formula; symmetry; system; functional; remark; result
IrSn2; #225; -; DFT-PBEsol; -; "density of states within about 0.2 eV of the Fermi energy 0.441 states/eV per atom; average Fermi velocity 7.568 10⁵ m/s"
CaIrSn; P4/nmm; -; WC; -; density of states within about 0.2 eV of the Fermi energy 0.494 states/eV per atom
Pd7Cu4Ga(10-10) surface; #164; 11.0 Å thick film; DFT-PBEsol; -; density of states within about 0.2 eV of the Fermi energy 0.578 states/eV per atom
MgHf2Zr(110) surface; #99; 6.6 Å thick film; rev-vdW-DF2; -; density of states within about 0.2 eV of the Fermi energy 1.395 states/eV per atom
LaHg2(11-20) surface; #191; 10.0 Å thick film; rev-vdW-DF2; -; density of states within about 0.2 eV of the Fermi energy 0.896 states/eV per atom
TaNbMo2; #35; -; r2SCAN+SOC; -; "density of states within about 0.2 eV of the Fermi energy 0.680 states/eV per atom; average Fermi velocity 5.843 10⁵ m/s"
WRu2Ga; P4/mmm; (110) surface, 8.4 Å film; DFT-PBEsol; -; density of states within about 0.2 eV of the Fermi energy 0.730 states/eV per atom
CaPt2AlSi; P4/nmm; (100) surface, 12.4 Å film; DFT-r2SCAN; -; density of states within about 0.2 eV of the Fermi energy 0.463 states/eV per atom
La2Cu3Ga6(10-10) surface; #189; 13.1 Å thick film; DFT-r2SCAN; -; density of states within about 0.2 eV of the Fermi energy 0.522 states/eV per atom
Y5GaAl4(110) surface; #123; 5.0 Å thick film; DFT-r2SCAN; -; density of states within about 0.2 eV of the Fermi energy 0.733 states/eV per atom
SrAu2Ag2; I4/mmm; (100) surface, 8.3 Å film; vdW-DF3-opt2; doubtful; density of states within about 0.2 eV of the Fermi energy 0.454 states/eV per atom
Sc2SbSe(10-10) surface; #166; 10.2 Å thick film; DFT-r2SCAN; -; density of states within about 0.2 eV of the Fermi energy 0.602 states/eV per atom
FePd2Ni6(100) surface; #12; 10.2 Å thick film; rev-vdW-DF2; -; "density of states within about 0.2 eV of the Fermi energy 1.289 states/eV per atom; near-E_F spin polarization -77.31 %; maximum spin magnetic moment on a single atom 2.872 μ_B"
Ti2ZnO; Cmcm; (110) surface, 8.7 Å film; vdW-DF3-opt2; -; density of states within about 0.2 eV of the Fermi energy 0.696 states/eV per atom
TiSe2; #194; sheet, 2L; r2SCAN+rVV10; -; density of states within about 0.2 eV of the Fermi energy 0.384 states/eV per atom
NbMo4(100) surface; #87; 10.6 Å thick film; HISS; -; density of states within about 0.2 eV of the Fermi energy 0.664 states/eV per atom
LaScAgGa; -; (110) film, ≈13 Å thick, Ga → In substitution at the outermost Ga sites; DFT-PBEsol; -; density of states within about 0.2 eV of the Fermi energy 0.929 states/eV per atom
LaFeCN; #129; -; DFT-HSE06; -; density of states within about 0.2 eV of the Fermi energy 0.218 states/eV per atom
SrPtAs(100) surface; #109; 12.8 Å thick film; DFT (LDA); doubtful; density of states within about 0.2 eV of the Fermi energy 0.421 states/eV per atom
La2AsTe; #123; -; HSE03; -; "density of states within about 0.2 eV of the Fermi energy 0.338 states/eV per atom; average Fermi velocity 7.869 10⁵ m/s"
LaY4P5; #71; -; DFT-r2SCAN; -; density of states within about 0.2 eV of the Fermi energy 0.065 states/eV per atom
Sn5BiSb4; #139; -; DFT-r2SCAN; -; density of states within about 0.2 eV of the Fermi energy 0.523 states/eV per atom
Co2Pt2Ni7; C2/m; (110) surface, 9.7 Å film; DFT-r2SCAN; -; "density of states within about 0.2 eV of the Fermi energy 0.936 states/eV per atom; near-E_F spin polarization -70.98 %; maximum spin magnetic moment on a single atom 2.199 μ_B"
Ag4Cu5(001) surface; #2; 17.5 Å thick film; r2SCAN+rVV10; -; density of states within about 0.2 eV of the Fermi energy 0.288 states/eV per atom